First-principles data

DFT (r2SCAN) gives the neutral point defect V<sub>O</sub> in Li2 O6 Te1 Ti1 (Pnn2, orthorhombic) a change in net magnetic moment per vacancy of 0.00 Bohr magnetons.
the study of a defect in DD-RSH-CAM (with r2SCAN's lattice and size correction) predicts that interstitial H in Na2GeO3 (C2/m) has a DD-RSH-CAM donor level of H<sub>i</sub> below the conduction band minimum of 1.23 eV, a DD-RSH-CAM acceptor ionisation energy of the defect, measured from the valence band edge of 5.85 eV, a min(E<sub>T</sub> − E<sub>V</sub>, E<sub>C</sub> − E<sub>T</sub>) for the deepest defect level in DD-RSH-CAM of 1.23 eV and a DD-RSH-CAM formation energy of H_i⁺ at the VBM referenced to H<sub>2</sub> gas of -3.33 eV.
DFT (r2SCAN) gives Co1 Mn3 V4 (R-3m, rhombohedral) a magnetic moment of 0.26 μ_B/atom.
DFT (r2SCAN) gives Y2RuIr (Pmma) a V/N of 22.4 Å^3/atom.
r2SCAN+rVV10 predicts that V14Mo14O76Te (R3) has a formation energy of -2.16 eV per atom.
hybrid DFT (HSE06) predicts that KNb3Mo2O14 (R-3m) has a calculated minimum direct band gap of 3.64 eV, a calculated band gap with SOC of 3.60 eV, a density of 3.77 g/cm³ and a decomposition energy ΔE<sub>d</sub> (compound minus competing phases) of -18 meV/atom.
DFT (r2SCAN) gives Ce4 Os7 (P-3m1, trigonal) (remark: the magnetic order is undecided) a max. atomic moment of 0.57 Bohr magnetons, a μ<sub>0M</sub> of 0.06 T, a magnitude of the spin polarisation of the Fermi-level density of states of 46 % and an E(lowest non-FM order) − E(FM) of 2 meV per magnetic atom.
DFT (r2SCAN) predicts that Ga1 In1 Na2 Se4 (P2/m, monoclinic) has a magnetic moment of 0.00 μ_B/atom.
hybrid DFT (HSE06) predicts that Lu1 O3 Si1 (P4<sub>1</sub>2<sub>1</sub>2, tetragonal) has a calculated minimum direct band gap of 5.67 eV and a calculated band gap with SOC of 5.60 eV.
DFT (r2SCAN) predicts that In3 O2 Y7 (Cmmm, orthorhombic) has a bulk elastic modulus of 76 GPa.
DFT (r2SCAN) predicts that La1 Na1 O4 Si1 (Pnma, orthorhombic) has a V/N of 13.3 Å^3/atom.
r2SCAN+rVV10 predicts that Co5 Nb4 Sb5 (I-4, tetragonal) has a bulk elastic modulus of 157 GPa.
DFT (r2SCAN) gives the neutral point defect V<sub>O</sub> in Bi3 Ge3 O11 (Pn-3, cubic) a change in net magnetic moment per vacancy of 1.33 Bohr magnetons.
r2SCAN+rVV10 predicts that F4 S3 Zn5 (C222<sub>1</sub>, orthorhombic) has a hydrogenic donor binding energy of 56.9 meV, an effective donor Bohr radius a<sub>D</sub> of 13.8 Å and an effective static dielectric constant seen by a point charge of 9.2.
DFT (r2SCAN) gives an Ag1 Al1 In1 Li1 O4(001) slab (P2<sub>1</sub>/m, monoclinic) an E<sub>vac</sub> − E<sub>VBM</sub> of 3.20 eV.
r2SCAN+rVV10 predicts that ordered Sr<sub>0.75</sub>Ca<sub>0.25</sub>Bi<sub>3</sub> (Pm, monoclinic) has a magnetic moment of 0.00 μ_B/atom.
hybrid DFT (HSE06) predicts that P2 Ra2 S6 (P2<sub>1</sub>/c, monoclinic) has a calculated minimum direct band gap of 4.34 eV.
DFT (r2SCAN) predicts that a Bi1 N50 Ta29(100) slab (Amm2, orthorhombic) has an E<sub>vac</sub> − E<sub>VBM</sub> of 4.43 eV.
r2SCAN+D4 predicts that S1 Ta3 (P4/nmm, tetragonal) has a bulk elastic modulus of 97 GPa.
derived from HSE06, and from the study of a defect (r2SCAN, against HSE06's band edges) predicts that the point defect H<sub>i</sub> in Ga2 Ge1 Li2 O8 Ti1 (R3, rhombohedral) has a ΔE<sub>f</sub>(H⁺) for E<sub>F</sub> at the donor level of hydrogen of 2.00 eV.
DFT (r2SCAN) predicts that an Al2 In1 O6 Sc1(01-15) slab (R3, rhombohedral) has a surface energy per unit area of 1.76 J m⁻².
DFT (r2SCAN) gives molybdenum sulfide selenide (Pmma, orthorhombic) a formation energy of -0.86 eV per atom.
rev-vdW-DF2 predicts that Mg1 Se3 Si1 (Cmc2<sub>1</sub>, orthorhombic) has a density of 4.01 g/cm³ and a decomposition energy ΔE<sub>d</sub> (compound minus competing phases) of 34 meV/atom.
r2SCAN+rVV10 gives Te4 Th1 (I222, orthorhombic) a formation energy of -0.76 eV per atom.